Simulation summary

We ran DFT-LDA on ordered KNaZn₀.₅Cd₁.₅BiSb [Cm] (remark: doubtful: it includes the strain energy of another functional's geometry) and found that its energy of mixing ΔE_mix (reference states: KNaCd₂BiSb and KNaZn₂BiSb, both in space group P3m1) is -0.721 meV/atom.